Simulation summary

[r2SCAN+rVV10] trigonal NbHg2F6 (P-31m, trigonal): Hg 5d PDOS per atom integrated over occupied states = 10, barycentre of the filled part of the Hg 5d band referenced to the Fermi energy = -5.87 eV, Nb 4d PDOS per atom integrated over occupied states = 2.2, barycentre of the filled part of the Nb 4d band referenced to the Fermi energy = -5.97 eV, F 2p PDOS per atom integrated over occupied states = 5.5, barycentre of the filled part of the F 2p band referenced to the Fermi energy = -4.44 eV
[DFT-HSE06] Li2PbCdF8 (Cmmm): calculated bandgap energy = 3.96 eV
[r2SCAN + spin-orbit coupling] KLu5S8 (C2/m): split-off energy Δ_so = 0.10 eV, SOC-induced valence-band spin splitting = 0.00 meV, valence-band linear Rashba/Dresselhaus spin-splitting coefficient = 0.00 eV Å, conduction band spin-splitting energy = 0.00 meV, conduction-band spin-splitting coefficient α = 0.00 eV Å
[DFT-r2SCAN] hexagonal Zn2Rh3Sr (P6/mmm, hexagonal): bulk modulus = 127 GPa
[r2SCAN + spin-orbit coupling] monoclinic C3H3AgN2O3S (P21/c, monoclinic): r2SCAN+SOC band gap = 3.58 eV
[r2SCAN+rVV10] tetragonal CdBaSbH (P4/nmm, tetragonal): valence-band separation E_v1 − E_v2 = 0.14 eV
[DFT-r2SCAN] tetragonal Co2TiSc (P4/mmm, tetragonal): on-site magnetic moment m_Sc = -0.27 Bohr magnetons, on-site magnetic moment m_Ti = -0.46 Bohr magnetons, on-site magnetic moment m_Co = 1.27 Bohr magnetons
[r2SCAN+rVV10 shifted to the HSE06 gap] orthorhombic CuCeBaSeS2 (Cmcm, orthorhombic): refractive index along the a axis at 589 nm = 2.40, n (E ∥ b, λ = 589 nm) = 2.30, index of refraction along c at a wavelength of 589 nm = 2.40
[r2SCAN+U] orthorhombic TiNdO3 (Pnma, orthorhombic): μ_Ti (excl. 4f moments) = 0.68 Bohr magnetons
[DFT-r2SCAN] CaRuIrSi2 (I-4m2), 193Ir Mössbauer spectrum: isomeric shift of iridium referred to Ir metal = 0.10 mm/s
[DFT-r2SCAN] orthorhombic Pt2Mg5Ca (Immm, orthorhombic): shortest Mg–Pt distance = 2.59 Å, shortest Ca–Pt distance = 3.19 Å
[r2SCAN+U] monoclinic VGa2NiO6 (C2/c, monoclinic): mean Bader atomic volume of nickel = 8.7 Å^3, mean Bader atomic volume of gallium = 8.5 Å^3, mean Bader atomic volume of vanadium = 6.9 Å^3, mean Bader atomic volume of oxygen = 12.3 Å^3